Computed values

Ba2Si3O8 (space group P21/c), (102) surface, ending in Ba over O and O by r²SCAN => displacement of surface barium atoms away from the middle of the slab -0.45 Å
lithium bisulfate(100) surface (space group P2₁/c), outermost layer H, subsurface O and S by r2SCAN+rVV10 => displacement of surface hydrogen atoms away from the middle of the slab -0.01 Å
Cs₂NaInF₆(111) surface (space group Fm-3m), outermost layer half a plane of Na, subsurface CsF₃ by r²SCAN => displacement of surface sodium atoms away from the middle of the slab -0.43 Å
UPdGe(001) surface (space group Pnma), outermost layer PdGe, subsurface U by r²SCAN => displacement of surface germanium atoms away from the middle of the slab -0.01 Å, displacement of surface palladium atoms away from the middle of the slab -0.21 Å
BiAsSe(001) surface (space group C2/m), outermost layer Se, subsurface Bi by r2SCAN+rVV10 => displacement of surface selenium atoms away from the middle of the slab 0.02 Å
Cr₅Si₃(110) surface (space group I4/mcm), outermost layer half a plane of Si, subsurface 2 Cr by r²SCAN => displacement of surface silicon atoms away from the middle of the slab 0.13 Å
NiCu(01-12) surface (space group R-3m), outermost layer 0.5 Cu (out of NiCu), subsurface NiCu₀.₅ (out of NiCu) and NiCu by r²SCAN => displacement of surface copper atoms away from the middle of the slab -0.13 Å
Eu₂In(101) surface (space group Pnma), outermost layer Eu, subsurface In and 2 Eu by r²SCAN => displacement of surface europium atoms away from the middle of the slab -0.17 Å
L12 Cu3Al (space group Pm-3m), (110) surface, ending in half a plane of Cu over CuAl by r²SCAN => displacement of surface copper atoms away from the middle of the slab -0.23 Å
Ba₂Mg₁₇(01-12) surface (space group R-3m), outermost layer half a plane of Mg, subsurface Ba by r²SCAN => displacement of surface magnesium atoms away from the middle of the slab -0.15 Å
BiSiTe₃(10-17) surface (space group R-3), outermost layer Te, subsurface Te (out of SiTe), Si (out of SiTe), BiTe and Te by r2SCAN+rVV10 => displacement of surface tellurium atoms away from the middle of the slab -0.05 Å
rutile TiO2 (space group P42/mnm), (110) surface, ending in O over Ti2O2 by r²SCAN => displacement of surface oxygen atoms away from the middle of the slab 0.05 Å